DFT results

- PdRuF₆ (palladium ruthenium fluoride) in R3̄, under biaxial strain of -0.5% in the (0001) plane: SevenNet-0 (machine-learned potential) average volume per atom 14.1 Å^3/atom
- AlAsGa₂P₂ in I4̄m2, P = 1 GPa: WC average volume per atom 21.2 Å^3/atom
- MgBeGe2As4 in I-4: PBEsol conduction-band effective mass 0.19 m0
- GaAl3N2Bi2 in Cmm2: r2SCAN (remark: without LO-TO splitting) highest phonon wavenumber at q = 0 (without LO–TO splitting) 762 cm-1